DFT results

Within PET-OMAD-S (machine-learned potential), In3Al2LiS4Se4 (P-4) is found to have a bulk modulus of 30 GPa.
Within r2SCAN, Cu2Ca2SrBaN2 (Amm2) is found to have a bulk modulus of 45 GPa.
Within PBEsol, Cd2BaCs2Te4 (C2/m) is found to have a bulk modulus of 17 GPa.
CuAg7 (Cmmm) was studied in EAM (force field), where its bulk modulus equals 109 GPa.
Within MACE-MPA-0 (machine-learned potential), Co2FeScSb2 (Pmn21) is found to have a bulk modulus of 117 GPa.
Within r2SCAN, Ta3Cu2AuZn6 (Cmmm) is found to have a bulk modulus of 152 GPa.
Al3CuCo (R3m) was studied in r2SCAN (remark: doubtful), where its bulk modulus equals 115 GPa.
Within MACE-MPA-0 (machine-learned potential), Cu2BaP2 (I4/mmm) is found to have a bulk modulus of 58 GPa.
Al4GaInP6 (P1) was studied in GFN1-xTB (tight binding), where its bulk modulus equals 70 GPa.
Within PET-MAD-S 1.6 (machine-learned potential), Bi6SbAs3Se4 (P1) is found to have a bulk modulus of 33 GPa.
Within SevenNet-0+D3(BJ) (machine-learned potential), SnBa4Ge3O12 (P1) is found to have a bulk modulus of 50 GPa.
AlPtNi (Pnma) was studied in PET-OMat-S (machine-learned potential), where its bulk modulus equals 183 GPa.